Compound & Symmetry & Method & Remark & Bulk ballistic conductance per area at 300 K (along [110]) [×10¹⁵ S/m²] \\
\hline
osmium monosilicide (OsSi) & Pm$\bar{3}$m, No. 221 & RPBE on rescaled r²SCAN geometries & not checked against measurements & 0.481 \\